r2SCAN+rVV10 gives W(CO)6 adsorbed on a-SiO2 (4.1 OH/nm²) (1.45 nm² supercell) (remark: one patch of a glass that a learned potential made; the slab has a lower form) an adsorption-induced dipole moment per cell, positive if its positive end points away from the surface of -0.08 e Å, a ΔZPE for adsorption of 0.04 eV and a ΔS_ads (harmonic, 250 °C, 1 bar) of -188 J/(mol K).